Computed values

We ran r²SCAN+rVV10 on trigonal Au2SbTe2 (P-3m1) and found that its colour CIELAB (L*) is 87, its colour CIELAB (a*) is -1, its colour CIELAB (b*) is 6 and its colour CIELAB (C*) is 6.
We ran r²SCAN on trigonal Mg3Pd4Sn2 (P-3m1) and found that its colour CIELAB (L*) is 67, its colour CIELAB (a*) is 10, its colour CIELAB (b*) is -3 and its colour CIELAB (C*) is 11.
When tetragonal KRh2SbP (I4mm) is calculated with r²SCAN, the colour CIELAB (L*) is 72, the colour CIELAB (a*) is -10, the colour CIELAB (b*) is -1 and the colour CIELAB (C*) is 10.
We ran r²SCAN on hexagonal Hf3Ni2Au3 (P-62m) and found that its colour CIELAB (L*) is 73, its colour CIELAB (a*) is 4, its colour CIELAB (b*) is 2 and its colour CIELAB (C*) is 4.
We ran r²SCAN on orthorhombic Ca2PtCu2 (Immm) and found that its colour CIELAB (L*) is 73, its colour CIELAB (a*) is 3, its colour CIELAB (b*) is 0.00 and its colour CIELAB (C*) is 3.
We ran r²SCAN on orthorhombic Ag2ZnAl (Pmm2) and found that its colour CIELAB (L*) is 90, its colour CIELAB (a*) is -1, its colour CIELAB (b*) is 3 and its colour CIELAB (C*) is 4.
We ran r²SCAN+rVV10 on orthorhombic AuSb2 (Cmcm) and found that its colour CIELAB (L*) is 94, its colour CIELAB (a*) is 0.00, its colour CIELAB (b*) is 2 and its colour CIELAB (C*) is 2.
When rhombohedral YNi3Al9 (R32) is calculated with r²SCAN, the colour CIELAB (L*) is 77, the colour CIELAB (a*) is -1, the colour CIELAB (b*) is -4 and the colour CIELAB (C*) is 4.
We ran r²SCAN on hexagonal Y3Rh2Sn3 (P-62m) and found that its colour CIELAB (L*) is 78, its colour CIELAB (a*) is 2, its colour CIELAB (b*) is 7 and its colour CIELAB (C*) is 7.
We ran r²SCAN on tetragonal AgSn4 (P4/nbm) and found that its colour CIELAB (L*) is 90, its colour CIELAB (a*) is 1, its colour CIELAB (b*) is 2 and its colour CIELAB (C*) is 3.
When orthorhombic Sr3Sn4 (Immm) is calculated with r²SCAN, the colour CIELAB (L*) is 71, the colour CIELAB (a*) is -2, the colour CIELAB (b*) is -6 and the colour CIELAB (C*) is 7.
We ran r²SCAN on monoclinic Y4Pt2Ga5 (P2/m) and found that its colour CIELAB (L*) is 79, its colour CIELAB (a*) is 1, its colour CIELAB (b*) is 4 and its colour CIELAB (C*) is 4.